r2SCAN predicts that SrPbCdO2Br2 (Cm) has a second-order elastic constant C46 of 0.5 GPa.
r2SCAN+U gives RaCuFeCmO5 (P4mm) a calculated electronic band gap of 0.4 eV.